PBEsol at r2SCAN's lattice run on wurtzite GaN, Mg incorporated on the Ga sublattice (Mg_Ga), defect charge -1, point group C3v finished: mean distance from Mg to 4 N neighbours (for the defect's Mg) = 2.039 Å